Computed values

compound  space group  case  functional  remark  magnetic moment [μ_B/atom]
HfVO4  C2/m  +2.4% biaxial strain in the (001) plane  mBEEF  -  0.2
CmPd$_3$  Pm$\bar{3}$m  uniaxially strained by +1.5% along [110]  hybrid DFT (HSE06)  -  0.0
VTe2  R3m  at 1 GPa  DFT (LDA)  doubtful: differences from other cells or methods may come from unequal k-meshes, smearings or other settings  0.2
S$_8$V$_3$Zr  R$\bar{3}$m  -  mTASK  -  0.3
Br$_6$CrMn$_2$  C2/m  -  r2SCAN+rVV10  -  1.6
MnO$_4$Rb$_3$  I$\bar{4}$2m  using the K$_3$MnO$_4$ cell parameters  TM  -  0.2
CrFe2Co  I-4m2  on the lattice of CrFe2Rh  BEEF-vdW  doubtful  0.8
Ni$_7$Pt  P$\bar{6}$m2  -  MS-B86bl  -  0.6
AlFeRu$_2$  Fm$\bar{3}$m  -  DFT-PBEsol  not the ground state  0.7
ScMn2  Fd-3m  -  DFT-PBEsol  doubtful  0.1
Fe$_6$Ge$_6$Mn  P6/mmm  uniaxially strained by -2% along [11$\bar{2}$0]  DFT (r2SCAN)  -  1.3
B$_2$Ba$_2$CoO$_6$  R$\bar{3}$m  (0001) in-plane biaxial strain of +3.6%  SCAN  -  0.3